First-principles data

compound; symmetry; case; theory; remark; result
tetragonal Au₄MgBa₂Si₃; No. 115; -; r2SCAN; -; density of states within about 0.4 eV of the Fermi level 0.395 states/eV per atom
Ti4VGa5; P4/mmm; -; SevenNet-0 (machine-learned potential); -; bulk modulus 135 GPa
monoclinic Mo₂Ti₄Si₅; No. 15; point defect Sb_{Si} (next to 4 Mo, 3 Si and 3 Ti), 1 in 20; TM; doubtful: it includes the strain energy of another functional's geometry; substitution energy 1.77 eV
tetragonal FeCrRe₈Si₆; No. 121; -; revTPSS; doubtful: it includes the strain energy of another functional's geometry; energy of formation -0.24 eV/atom
D019 PtCo₃; -; neutral point defect Va_{Pt}, 24-atom cell; r2SCAN+rVV10; -; "density of states within about 0.4 eV of the Fermi level 0.688 states/eV per atom; spin polarisation near the Fermi level -62.55 %; net spin moment of the cell 36.35 μB; largest spin moment on one atom 2.064 μB"
tetragonal Al₂Mo₅Ti; No. 115; neutral point defect Ti_{Al}, 32-atom cell; PBEsol; -; density of states within about 0.4 eV of the Fermi level 0.628 states/eV per atom
KYO2; P63/mmc; (11-20) surface, 5.1 Å film; r2SCAN; -; electron affinity 1.03 eV
orthorhombic FeV₁₁(001); No. 71; 12.4 Å film; HISS; -; density of states within about 0.2 eV of the Fermi level 0.853 states/eV per atom
tetragonal MnPdLaGe₂; No. 119; -; HSE06; doubtful: it includes the strain energy of another functional's geometry; energy of formation -0.84 eV/atom
trigonal AgScSe₂; No. 164; -; MACE-MPA-0 (machine-learned potential); -; volume 22.1 Å³/atom
scheelite-type WCaO₄; -; point defect Sc_{Ca}, 1 in 8; r2SCAN; -; substitution energy 1.16 eV
Ca3Ir2Ge4; C2/m; -; SevenNet-l3i5 (machine-learned potential); -; "shear modulus (Hill average) 24.99 GPa; Young's modulus (Hill average) 66.97 GPa; Poisson's ratio (Hill average) 0.340; longitudinal speed of sound in a polycrystal 3.850 km/s; transverse speed of sound in a polycrystal 1.895 km/s; elastic Debye temperature 229.3 K"
cubic SnTi₄Te₈(001); No. 216; 5.6 Å film; r2SCAN; doubtful; surface energy 0.20 J/m2
tetragonal Ga₄V₂Mg; No. 139; point defect Mo_{V}, 1 in 8; r2SCAN; doubtful: the cells may be in different spin or electronic states, so their differences needn't come from the stated change; "lattice constant a 6.484 Å; lattice constant c 5.293 Å; mean distance from the doped site to its 10 nearest neighbours 2.691 Å; change in volume per atom 3.263 %"
tetragonal GaAl₃Cu₈Nb₄; No. 139; -; PET-OMAD-S (machine-learned potential); -; volume 13.6 Å³/atom
In7AlP4As4; Pm; -; HSE06; -; energy of formation -0.37 eV/atom
ZrTi3Te8; R-3m; sheet, 2 layers; r2SCAN; doubtful; density of states within about 0.2 eV of the Fermi level 0.295 states/eV per atom
monoclinic Cu₂Sb₂Se₅; No. 12; sheet, 2 layers; rVV10; -; density of states within about 0.2 eV of the Fermi level 0.588 states/eV per atom
orthorhombic Pt₅W(010); No. 65; 17.6 Å film; PET-MAD-S 1.6 (machine-learned potential); -; surface energy 1.66 J/m2
tetragonal SnIn₄Mg₄(001); No. 139; 4.4 Å film; PBEsol; -; work function 3.78 eV
tetragonal Ga₃Co₂V(110); No. 123; 7.9 Å film; SOGGA; -; work function 4.61 eV
chalcopyrite GaCuS₂; No. 122; point defect Ge_{Ga}, 1 in 8; PBEsol; -; substitution energy 1.71 eV
trigonal Ga₂NbZr₃C₂(112̄0); No. 156; 8.1 Å film; r2SCAN; -; surface energy 2.12 J/m2
rhombohedral Mo₄Ta₃(0001); No. 166; 13.0 Å film; SCAN+rVV10; -; computed band gap 0.00 eV